Calculated properties

Q: What does PBEsol give for Nb2Ru5Ni in Pmmm?
A: The mean density of states in a window of roughly ±0.2 eV centred on E_F is 0.910 states/eV per atom.

Q: What does HSE06 give for monoclinic MnPt₂Co₃ in C2/m?
A: The mean density of states in a window of roughly ±0.2 eV centred on E_F is 0.283 states/eV per atom, the spin polarisation near the Fermi level is -32.43 % and the maximum atom-resolved spin moment is 3.997 μB.

Task: estimate the HSE06 result for YPd2 in Fd-3m.
Answer: mean density of states in a window of roughly ±0.2 eV centred on E_F 0.288 states/eV per atom

Task: estimate the PBEsol+SOC result for tetragonal Mn₄PdPtNi₄ in P4/m.
Answer: mean density of states in a window of roughly ±0.2 eV centred on E_F 0.624 states/eV per atom, maximum atom-resolved spin moment 3.388 μB and largest orbital moment magnitude on any atom 0.035 μB

Task: estimate the r2SCAN result for monoclinic ScTaCoSi₂ in C2/m.
Answer: mean density of states in a window of roughly ±0.2 eV centred on E_F 0.601 states/eV per atom

Task: estimate the PBEsol result for monoclinic Cu₂ZnSnSe₂Te₂ in C2 (ε_[001] = +2.25%, uniaxial).
Answer: mean density of states in a window of roughly ±0.2 eV centred on E_F 0.084 states/eV per atom, strain energy E_s 1.606 meV/atom and uniaxial stress (tension positive) 0.946 GPa

Q: What does LDA give for monoclinic WSn₂S₃Te₂Se in Cm?
A: The mean density of states in a window of roughly ±0.2 eV centred on E_F is 0.528 states/eV per atom.

Task: estimate the AM05 result for WCo4Al5 in P4/mmm.
Answer: mean density of states in a window of roughly ±0.2 eV centred on E_F 0.583 states/eV per atom and maximum atom-resolved spin moment 0.000 μB

Q: What does r2SCAN give for orthorhombic Co₅Ni₃Pt₂ in Amm2 (sheared by +4.5% between the [010] and [001] axes)?
A: The mean density of states in a window of roughly ±0.2 eV centred on E_F is 0.857 states/eV per atom, the spin polarisation near the Fermi level is -67.27 %, the maximum atom-resolved spin moment is 2.105 μB, the strain energy E_s is 5.395 meV/atom and the shear stress is 3.442 GPa.

Task: estimate the PBEsol result for LaCo4Si in Cmmm.
Answer: mean density of states in a window of roughly ±0.2 eV centred on E_F 1.589 states/eV per atom, spin polarisation near the Fermi level -70.36 % and maximum atom-resolved spin moment 0.906 μB

Task: estimate the LDA result for tetragonal MoRh₃Al₂ in P4/mmm (ε_[001] = +0.75%, uniaxial) (remark: doubtful: the average over energy may be far from the value at the Fermi level itself, and can even change the other way).
Answer: mean density of states in a window of roughly ±0.2 eV centred on E_F 0.415 states/eV per atom

Q: What does mBEEF give for rhombohedral VSiO₂ in R3̄m?
A: The mean density of states in a window of roughly ±0.2 eV centred on E_F is 0.637 states/eV per atom and the mean Fermi speed is 3.580 10⁵ m/s.

Q: What does SOGGA give for BaSrPt2Ga3 in Cm?
A: The mean density of states in a window of roughly ±0.2 eV centred on E_F is 0.469 states/eV per atom.

Q: What does WC give for orthorhombic W₂RuCo₅ in Amm2 (ε_[010] = +3%, uniaxial)?
A: The mean density of states in a window of roughly ±0.2 eV centred on E_F is 0.917 states/eV per atom.

Q: What does PBEsol+SOC give for hexagonal ScMnGe in P6̄2m?
A: The mean density of states in a window of roughly ±0.2 eV centred on E_F is 0.962 states/eV per atom, the maximum atom-resolved spin moment is 2.891 μB and the largest orbital moment magnitude on any atom is 0.017 μB.

Q: What does HSE03+SOC give for rhombohedral Au₂InSn₄ in R3̄m (remark: doubtful)?
A: The mean density of states in a window of roughly ±0.2 eV centred on E_F is 0.392 states/eV per atom.

Q: What does PBEsol give for orthorhombic BaCuPb₂ in Cmcm (using the BaCuSn₂ cell parameters)?
A: The mean density of states in a window of roughly ±0.2 eV centred on E_F is 0.446 states/eV per atom.

Q: What does rSCAN give for NbRu8 in I4/mmm?
A: The mean density of states in a window of roughly ±0.2 eV centred on E_F is 1.083 states/eV per atom.

Task: estimate the r2SCAN result for orthorhombic Pt₃Au₃NiSn in Amm2 (using the Pd₃Pt₃NiSn cell parameters).
Answer: mean density of states in a window of roughly ±0.2 eV centred on E_F 0.570 states/eV per atom, spin polarisation near the Fermi level -57.43 % and maximum atom-resolved spin moment 0.657 μB

Q: What does PBEsol give for orthorhombic ZrNbVN₃ in Imm2 (-2.4% equibiaxial strain in (001), other strain components zero)?
A: The mean density of states in a window of roughly ±0.2 eV centred on E_F is 0.511 states/eV per atom, the maximum atom-resolved spin moment is 0.019 μB, the strain energy E_s is 25.80 meV/atom and the average of the two in-plane principal stresses (tension taken as positive) is -17.90 GPa.

Q: What does r2SCAN give for tetragonal Tl₂NbBr₂I₄ in I4/mmm?
A: The mean density of states in a window of roughly ±0.2 eV centred on E_F is 0.701 states/eV per atom.

Q: What does r2SCAN give for tetragonal Ti₅Te₄ in I4/m (ε_[110] = -3%, uniaxial) (remark: doubtful: the average over energy may be far from the value at the Fermi level itself, and can even change the other way)?
A: The mean density of states in a window of roughly ±0.2 eV centred on E_F is 0.721 states/eV per atom.

Q: What does PBEsol give for tetragonal Pb₃HgTe₄ in P4/mmm (remark: doubtful: the average over energy may be far from the value at the Fermi level itself, and can even change the other way)?
A: The mean density of states in a window of roughly ±0.2 eV centred on E_F is 0.389 states/eV per atom.

Task: estimate the HSE06 result for orthorhombic Mo₃Ru₃AgAl in Pmm2 (sheared by +4.5% between the [010] and [001] axes) (remark: doubtful: this method may have relaxed the cell to another structure than the given one).
Answer: mean density of states in a window of roughly ±0.2 eV centred on E_F 0.463 states/eV per atom, strain energy E_s -4.055 meV/atom and shear stress 0.464 GPa

Task: estimate the LDA result for monoclinic ordered Y₂CoIn₀.₅Ga₁.₅ in Cm.
Answer: mean density of states in a window of roughly ±0.2 eV centred on E_F 0.886 states/eV per atom

Task: estimate the AM05 result for tetragonal TaNiCo₂ in P4/mmm.
Answer: mean density of states in a window of roughly ±0.2 eV centred on E_F 0.796 states/eV per atom, mean Fermi speed 2.153 10⁵ m/s, spin polarisation near the Fermi level -29.33 % and maximum atom-resolved spin moment 0.309 μB

Q: What does PBEsol give for tetragonal Cu₂GeAs₂ in I4̄2d (using the Cu₂GeP₂ cell parameters)?
A: The mean density of states in a window of roughly ±0.2 eV centred on E_F is 0.054 states/eV per atom.

Q: What does LDA give for tetragonal Pd₆BiTe₂ in I4mm?
A: The mean density of states in a window of roughly ±0.2 eV centred on E_F is 0.617 states/eV per atom.

Task: estimate the HSE06 result for tetragonal Ca₂TaPt₄Si₃ in P4̄m2.
Answer: mean density of states in a window of roughly ±0.2 eV centred on E_F 0.472 states/eV per atom, G_Hill 39.88 GPa, polycrystalline Young's modulus (Hill) 109.7 GPa, C11 176.9 GPa, C12 112.0 GPa and C13 133.7 GPa

Task: estimate the vdW-DF3-opt2 result for rocksalt indium monoantimonide in Fm3̄m (1 GPa).
Answer: mean density of states in a window of roughly ±0.2 eV centred on E_F 0.642 states/eV per atom and mean Fermi speed 9.834 10⁵ m/s

Task: estimate the SCAN result for trigonal V₅W₄ in P3̄m1.
Answer: mean density of states in a window of roughly ±0.2 eV centred on E_F 0.964 states/eV per atom

Q: What does MN12-L give for rhombohedral CuAlSeTe in R3m?
A: The mean density of states in a window of roughly ±0.2 eV centred on E_F is 0.191 states/eV per atom and the mean Fermi speed is 3.297 10⁵ m/s.